## Ni<sub>7</sub>Fe<sub>2</sub> (P-62m, #189)
r²SCAN results
3d orbital population per Fe atom (occupied states): 6.7
occupied Fe 3d band center relative to the Fermi level: -3.22 eV
3d orbital population per Ni atom (occupied states): 8.8
occupied Ni 3d band center relative to the Fermi level: -2.25 eV

## Ba<sub>2</sub>NAt (R-3m, #166)
r2SCAN+rVV10 shifted to the HSE06 gap results
n<sub>⊥c</sub> (λ = 589 nm): 2.59
RI at 589 nm (along c): 2.61

## Zr<sub>4</sub>PN<sub>3</sub> (P6<sub>3</sub>/mmc, #194)
r²SCAN results
N(E<sub>F</sub>): 0.20 per eV per atom

## perovskite FeEuO<sub>3</sub>
r2SCAN+U results
minimum Fe–O interatomic distance: 2.00 Å
minimum Eu–O interatomic distance: 2.30 Å

## In<sub>6</sub>Pd<sub>5</sub>Rh (Cmmm, #65)
r²SCAN results
real relative permittivity (n² − k²) at 633 nm: -2.4
optical dielectric constant (imaginary part, 633 nm): 5.2

## ZnPd<sub>2</sub>Ti (Fm-3m, #225)
r²SCAN results
plasma frequency: 4.41 eV
rms electron group velocity at E<sub>F</sub>: 4.06 ×10⁵ m/s
bulk resistivity × electron mean free path: 10.7 ×10⁻¹⁶ Ω m²

## Rh<sub>3</sub>Ta (R-3m, #166)
r²SCAN results
unscreened Drude ħω_p: 4.56 eV
minimum unscreened ħω_p over polarizations: 3.67 eV
energy of the lowest plasmon mode: 10.37 eV
solar absorptance at zero transmittance: 40 %
daylight transmittance of a 10 nm film: 14 %
energy width ΔE of the hyperbolic window: 0.00 eV

## Hg<sub>2</sub>CeCsBr<sub>8</sub> (P-1, #2)
r2SCAN+rVV10 results
formation enthalpy: -1.29 eV atom⁻¹

## Cu<sub>3</sub>CaBa<sub>2</sub>O<sub>6</sub> (P4/mmm, #123)
r2SCAN+U results
Fermi-level DOS projected onto Ba 5d orbitals (per eV per Ba atom): 0.056
Fermi-level DOS projected onto Ca 3d orbitals (per eV per Ca atom): 0.007
Fermi-level DOS projected onto Cu 3d orbitals (per eV per Cu atom): 0.45
Fermi-level DOS projected onto O 2p orbitals (per eV per O atom): 0.51

## WNbTa (Cmcm, #63)
r²SCAN results
formation enthalpy: -0.05 eV atom⁻¹

## Eu(H2SO4)2(HSO4)2 (P-1)
r2SCAN+rVV10 shifted to the HSE06 gap results
long-wavelength refractive index: 1.54
ε<sub>∞</sub>: 2.38
n at 589 nm: 1.55
Δn(λ → ∞): 0.052
Δn(589 nm): 0.053
constringence: 73

## Zn<sub>5</sub>Cu<sub>2</sub>Sr (Immm, #71)
r²SCAN results
reflectivity for light of wavelength 450 nm: 73 %
reflectivity for light of wavelength 550 nm: 80 %
reflectivity for light of wavelength 633 nm: 81 %
reflectivity for light of wavelength 650 nm: 82 %

## Ru<sub>2</sub>RhSr<sub>6</sub>O<sub>12</sub> (C2/m, #12)
r²SCAN results
N(E<sub>F</sub>): 0.082 per eV per atom

## CaRb<sub>2</sub>H<sub>4</sub> (I4/mmm, #139)
r²SCAN results
bulk-to-shear modulus ratio: 1.41
v<sub>l</sub>: 3.90 km/s
shear-wave speed c<sub>s</sub>: 2.35 km/s
average sound velocity: 2.60 km/s
T<sub>Debye</sub>: 280 K
minimum lattice thermal conductivity κ<sub>min</sub>: 0.63 W/mK

## HfGaS (P4/nmm, #129)
r²SCAN results
interband ε<sub>2</sub> averaged over 800–2500 nm: 11

## CePt4Ge12 (Im-3)
r²SCAN results
4s orbital population per Ge atom (occupied states): 1.5
occupied Ge 4s band center relative to the Fermi level: -8.24 eV
4p orbital population per Ge atom (occupied states): 2.6
occupied Ge 4p band center relative to the Fermi level: -3.24 eV

## BaSr2In4 (Immm)
r²SCAN results
distance between nearest indium atoms: 2.98 Å
minimum Sr–In interatomic distance: 3.47 Å
minimum Ba–In interatomic distance: 3.67 Å

## AlPtSr<sub>2</sub>O<sub>6</sub> (R-3m, #166)
r²SCAN results
N(E<sub>F</sub>): 0.20 per eV per atom

## YbKRb<sub>2</sub>F<sub>6</sub> (P2<sub>1</sub>/c, #14)
r²SCAN results
energy above hull (E<sub>hull</sub>): 0.0 meV atom⁻¹
cohesive energy of the solid: 4.42 eV atom⁻¹
mass density: 4.25 g/cm^3
ΔE<sub>f</sub> with SOC: -3.469 eV atom⁻¹

## NiSrBaF<sub>6</sub> (P-31c, #163)
r2SCAN+U results
computed direct gap E<sub>g</sub>^dir: 5.51 eV

## ordered Y<sub>3</sub>SbTe<sub>1.5</sub>Se<sub>0.5</sub> (C2/m, #12)
r2SCAN+rVV10 results
remark: metallic, and in good metals electrons carry most of the heat
bulk-to-shear modulus ratio: 1.79
v<sub>l</sub>: 4.43 km/s
shear-wave speed c<sub>s</sub>: 2.50 km/s
average sound velocity: 2.79 km/s
T<sub>Debye</sub>: 272 K
minimum lattice thermal conductivity κ<sub>min</sub>: 0.57 W/mK

## K2MgSnTe4 (I-42m)
r2SCAN+rVV10 shifted to the HSE06 gap results
computed absorption edge offset above E<sub>g</sub>: 0.77 eV
photon energy at which the direct absorption coefficient reaches 10 μm⁻¹: 2.61 eV
linear absorption coefficient (direct transitions, 589 nm): 0.094 per μm
theoretical maximum power conversion efficiency of a 0.5 μm thick solar cell from direct absorption: 10.7 %

## C<sub>8</sub>H<sub>16</sub>Ag<sub>2</sub>N<sub>8</sub>Pt (P-1, #2)
r2SCAN+rVV10 shifted to the HSE06 gap results
n(589 nm) at 34° from c: 1.75
principal refractive index at 589 nm (31° from b): 1.81
refractive index n at 13° from [100] (λ = 589 nm): 1.98

## Ca2BiIrO6 (P21/c)
r²SCAN results
average QTAIM charge of Ca: 1.60 e
average QTAIM charge of Bi: 1.95 e
average QTAIM charge of Ir: 1.98 e
average QTAIM charge of O: -1.19 e

## Na6PbO5 (I4mm)
r2SCAN shifted to the HSE06 gap results
n<sub>⊥c</sub> (λ = 589 nm): 1.89
RI at 589 nm (along c): 1.85

## OsUBa<sub>2</sub>O<sub>8</sub> (P-1, #2)
r²SCAN results
volume: 18.2 Å³ per atom

## Cs3SrPb2F9 (P-3m1)
r²SCAN results
hole effective mass in the ab plane: 0.88 mₑ
c-axis hole effective mass: 1.3 mₑ

## GaPtMg<sub>2</sub>O<sub>6</sub> (R3, #146)
r²SCAN results
compression modulus: 191 GPa

## SrCuAl (C2/m)
r²SCAN results
volume: 24.4 Å³ per atom

## Bi<sub>4</sub>Hg<sub>2</sub>YbEu (I4mm, #107)
r2SCAN+rVV10 results
resistivity–mean free path product along the worst axis: 43.5 ×10⁻¹⁶ Ω m²

## RuV<sub>2</sub>Nb (P4/mmm, #123)
r²SCAN results
unsigned quadrupole coupling constant (QCC) of V: 0.583 MHz
highest NQR transition frequency for V: 0.122 MHz
zz component of the Ru electric-field-gradient tensor in its principal axis system: 7.27 ×10²¹ V/m²
Ru-site field-gradient asymmetry parameter: 0.00
unsigned quadrupole coupling constant (QCC) of Ru: 80.9 MHz
highest NQR transition frequency for Ru: 24.3 MHz

## InAu<sub>4</sub> (C2/m, #12)
r²SCAN results
real relative permittivity (n² − k²) at 633 nm: -16
optical dielectric constant (imaginary part, 633 nm): 11